Relaxed structures from a DFT study of the aqueous cleavage of the Si-Si bond of Si(OH)F-Si on an edge of a ten-atom cage cut from silicon and capped with H, as on a (100) face (a cluster model of silicon) by F⁻ with NH4⁺; 3 further explicit waters, its parts already together

They can include metastable forms and fragments. Learned potentials proposed many of the starting structures.

The reactants' complex (2 F, 25 H, 1 N, 4 O and 10 Si atoms, singlet), relaxed in B3LYP-D4 in a continuum of water:
42
pbc="F F F"
O -1.402 0.769 1.287
Si -0.534 1.593 0.177
F -0.718 3.2 0.48
Si -1.412 1.181 -1.963
Si -0.31 2.608 -3.468
Si 2.003 2.209 -3.4
Si 2.399 -0.024 -4.008
Si 1.333 -1.46 -2.488
Si -0.979 -1.057 -2.526
Si 2.19 -1.06 -0.341
Si 1.78 1.163 0.293
Si 2.846 2.588 -1.24
F -0.697 0.674 3.652
N -1.306 -2.129 1.572
O -3.516 -2.508 3.279
O 0.696 -1.531 3.505
O -2.732 -0.426 4.852
H -1.105 0.762 2.275
H -2.88 1.447 -1.964
H -0.812 2.37 -4.849
H -0.597 4.025 -3.112
H 2.688 3.12 -4.363
H 1.886 -0.269 -5.385
H 3.864 -0.297 -4.009
H 1.592 -2.879 -2.869
H -1.514 -1.34 -3.886
H -1.669 -1.961 -1.564
H 3.66 -1.303 -0.346
H 1.577 -2.001 0.634
H 2.281 1.41 1.677
H 4.314 2.336 -1.235
H 2.623 4.008 -0.851
H -2.146 -2.398 2.136
H -0.474 -2.102 2.201
H -1.159 -2.782 0.798
H -1.443 -1.169 1.211
H -3.276 -1.765 3.892
H -3.497 -3.306 3.829
H 0.248 -0.648 3.603
H 1.572 -1.335 3.139
H -3.407 0.258 4.972
H -1.967 0.031 4.405

The products' complex (2 F, 25 H, 1 N, 4 O and 10 Si atoms, singlet), relaxed in B3LYP-D4 in a continuum of water:
42
pbc="F F F"
O 0.613 -2.448 0.417
Si 1.099 -1.498 1.575
F -0.15 -0.984 2.495
Si 2.413 0.383 1.103
Si 2.363 1.195 -1.106
Si 0.727 2.802 -1.633
Si 0.508 4.373 0.096
Si -0.047 3.255 2.084
Si 1.851 2.016 2.694
Si -2.034 2.03 1.8
Si -2.094 0.695 -0.132
Si -1.398 1.886 -2.024
F 1.954 -2.334 2.692
N 0.092 -2.136 -2.217
O -1.91 -3.391 0.545
O -2.661 -2.804 -2.011
O 1.694 -4.849 -0.16
H -1.162 -0.447 0.009
H 3.823 -0.042 1.351
H 3.686 1.844 -1.333
H 2.267 0.05 -2.056
H 1.187 3.49 -2.876
H -0.549 5.358 -0.268
H 1.783 5.119 0.288
H -0.297 4.262 3.158
H 1.657 1.358 4.016
H 2.975 2.986 2.834
H -3.131 3.034 1.68
H -2.314 1.208 3.009
H -3.467 0.147 -0.318
H -2.346 2.994 -2.325
H -1.362 0.977 -3.205
H -0.934 -2.318 -2.289
H 0.608 -2.845 -2.747
H 0.366 -2.182 -1.192
H 0.308 -1.213 -2.604
H -1.851 -4.339 0.731
H -0.967 -3.067 0.535
H -2.499 -3.034 -1.06
H -3.283 -2.061 -1.991
H 1.3 -3.972 0.09
H 1.181 -5.499 0.341

An intermediate (2 F, 25 H, 1 N, 4 O and 10 Si atoms, singlet), relaxed in B3LYP-D4 in a continuum of water:
42
pbc="F F F"
O 2.233 0.722 1.693
Si 1.26 0.009 0.497
F 1.666 1.404 -0.583
Si 2.125 -1.506 -1.088
Si 1.794 -0.612 -3.231
Si -0.487 -0.148 -3.557
Si -1.65 -2.183 -3.411
Si -1.358 -3.112 -1.274
Si 0.933 -3.522 -0.951
Si -2.224 -1.593 0.295
Si -1.048 0.437 0.198
Si -1.378 1.319 -1.951
F 0.911 -1.277 1.662
N 0.715 1.627 3.902
O -0.559 3.755 2.54
O 0.871 3.882 0.189
O -0.56 -0.929 3.941
H 2.695 1.512 1.374
H 3.581 -1.778 -0.88
H 2.208 -1.583 -4.287
H 2.607 0.619 -3.433
H -0.688 0.426 -4.922
H -3.102 -1.961 -3.669
H -1.152 -3.128 -4.45
H -2.113 -4.399 -1.193
H 1.38 -4.483 -2.001
H 1.149 -4.184 0.367
H -3.667 -1.384 -0.024
H -2.165 -2.184 1.661
H -1.622 1.367 1.216
H -0.762 2.668 -2.091
H -2.833 1.475 -2.247
H 1.161 1.918 4.777
H 0.184 2.426 3.483
H 0.09 0.813 4.071
H 1.43 1.321 3.209
H -1.452 3.464 2.301
H -0.069 3.784 1.68
H 1.173 3.001 -0.123
H 0.3 4.208 -0.524
H -0.079 -1.15 3.115
H -1.497 -1.04 3.716

An intermediate (2 F, 25 H, 1 N, 4 O and 10 Si atoms, singlet), relaxed in B3LYP-D4 in a continuum of water:
42
pbc="F F F"
O 0.39 -2.124 0.283
Si 1.754 -2.038 1.164
F 1.476 -2.689 2.62
Si 2.757 0.055 1.338
Si 2.675 1.094 -0.777
Si 0.988 2.704 -1.054
Si 1.042 4.104 0.828
Si 0.297 2.882 2.686
Si 1.913 1.256 3.183
Si -1.785 1.892 2.241
Si -1.598 0.313 0.51
Si -1.154 1.765 -1.284
F 2.762 -3.103 0.482
N 0.318 -1.974 -2.637
O -1.404 -4.189 -0.289
O -3.463 -2.512 -1.028
O -2.347 -1.643 -3.36
H -0.29 -1.334 0.412
H 4.183 -0.273 1.634
H 3.999 1.752 -0.966
H 2.571 0.02 -1.806
H 1.377 3.497 -2.261
H 0.148 5.276 0.608
H 2.417 4.633 1.06
H 0.237 3.784 3.877
H 1.397 0.27 4.174
H 3.099 1.917 3.799
H -2.745 3.022 2.027
H -2.218 1.257 3.526
H -3.077 0.054 0.263
H -2.074 2.928 -1.498
H -1.147 1.039 -2.593
H -0.686 -1.84 -2.932
H 0.695 -2.827 -3.063
H 0.375 -2.052 -1.605
H 0.879 -1.172 -2.943
H -1.584 -4.714 0.506
H -0.717 -3.543 -0.017
H -2.761 -3.135 -0.716
H -3.381 -1.737 -0.445
H -2.504 -0.688 -3.418
H -2.814 -1.931 -2.533
